Computed values

Be₄TeSe₃ (110) surface (P-43m, cubic) / band alignment in G0W0 (on r2SCAN's bands) / ionization energy (G0W0): 6.92 eV
LiSbTeO₆ (11-26) surface (R3, rhombohedral) / band alignment in G0W0 (on r2SCAN's bands) / ionization energy (G0W0): 9.07 eV / electron affinity χ of the lowest-energy surface from G_0W_0: 5.19 eV
PbP₂O₇ (001) surface (P2₁, monoclinic) / band alignment in G0W0 (on r2SCAN's bands) / ionization energy (G0W0): 11.75 eV / electron affinity χ of the lowest-energy surface from G_0W_0: 7.05 eV
SnTiO₄ (100) surface (Cmmm, orthorhombic) / band alignment in G0W0 (on r2SCAN's bands) / ionization energy (G0W0): 8.40 eV / electron affinity χ of the lowest-energy surface from G_0W_0: 4.70 eV
Zn₂TeSe (100) surface (P-4m2, tetragonal) / band alignment in G0W0 (on r2SCAN's bands) / ionization energy (G0W0): 6.37 eV / electron affinity χ of the lowest-energy surface from G_0W_0: 4.11 eV
BiLiO₂ (11-20) surface (R-3m, rhombohedral) / band alignment in G0W0 (on r2SCAN's bands) / ionization energy (G0W0): 5.02 eV / electron affinity χ of the lowest-energy surface from G_0W_0: 1.81 eV
AlTlF₆ (01-12) surface (R-3, rhombohedral) / band alignment in G0W0 (on r2SCAN's bands) / ionization energy (G0W0): 12.94 eV / electron affinity χ of the lowest-energy surface from G_0W_0: 5.74 eV
Al₂Ga₂SeS₅ (001) surface (P2/m, monoclinic) / band alignment in G0W0 (on r2SCAN's bands) / ionization energy (G0W0): 8.46 eV / electron affinity χ of the lowest-energy surface from G_0W_0: 5.49 eV
Li2PbZn3Cl12 (P-31m), (0001) surface / band alignment in G0W0 (on r2SCAN's bands) / ionization energy (G0W0): 9.81 eV / electron affinity χ of the lowest-energy surface from G_0W_0: 6.03 eV
GaInS₃ (0001) surface (P-3m1, trigonal) / band alignment in G0W0 (on r2SCAN's bands) / ionization energy (G0W0): 6.27 eV / electron affinity χ of the lowest-energy surface from G_0W_0: 4.28 eV
CrVO4-type thallium(III) phosphate (112) surface / band alignment in G0W0 (on r2SCAN's bands) / ionization energy (G0W0): 9.23 eV / electron affinity χ of the lowest-energy surface from G_0W_0: 6.01 eV
AlGaSeS₂ (0001) surface (R-3m, rhombohedral) / band alignment in G0W0 (on r2SCAN's bands) / ionization energy (G0W0): 8.46 eV / electron affinity χ of the lowest-energy surface from G_0W_0: 5.48 eV